Simulation summary

[RPBE] ZnPtO3 in Cmcm (remark: doubtful): reciprocal of the direction-averaged inverse hole effective mass = 1.827 m0
[GGA-PBEsol] ScY in R-3m: mean density of states in a window of roughly ±0.2 eV centred on E_F = 1.719 states/eV per atom, average Fermi velocity = 2.655 10⁵ m/s